Simulation summary

Sn at the Σ17 (530)[001] symmetric tilt boundary in bcc Mo, X_Mo substitutional at the GB, distance to GB plane 2.6 Å, one X atom per 0.87 nm²
functional: DFT-r2SCAN
remark: this method missed its lab check
impurity segregation energy with respect to the substitutional position in bulk Mo (negative = attractive): 0.01 eV